Calculated properties

## ZrSi2O6 (space group C222, #21)
PBE0 results
calculated band gap: 7.42 eV